crystal	space group	case	theory	remark	result
Zr15O8	P31m, no. 157	-	r2SCAN	-	heat of formation -2.00 eV atom⁻¹
Mg2P2Se6	R-3, no. 148	Si dopant on a P site	r2SCAN+rVV10, against HSE06's band edges	relaxed again to a c axis 11% shorter than its try's	EC − ED 2.93 eV; dopant acceptor level above the VBM 0.18 eV; distance of the deepest charge transition level from the closer band edge 0.18 eV
TiB4	C2/m, no. 12	-	r2SCAN	-	density ρ 3.85 g/cm³; cohesive energy 6.41 eV atom⁻¹; electronic DOS g(EF) 0.14 per eV per atom
Mg3In7Te8	R-3m, no. 166	-	r2SCAN+rVV10	-	volume 30.9 Å³/atom
BaYSnP3	Pnma	-	r2SCAN+rVV10	-	magnetic moment per atom 0.00 μB per atom
tetragonal chalcocite (Cu2S)	-	-	HSE06 with spin-orbit coupling	-	minimum direct gap minus fundamental gap from HSE06 with spin-orbit coupling 0.15 eV; spin–orbit lowering of the HSE06 gap Eg 0.01 eV
GeSb2Se4	R3m, no. 160	(0001)-oriented surface	r2SCAN+rVV10	-	surface energy σ 0.18 J m-2
Ta4CoSe2	I4/mmm	-	r2SCAN+rVV10	-	computed energy band gap 0.00 eV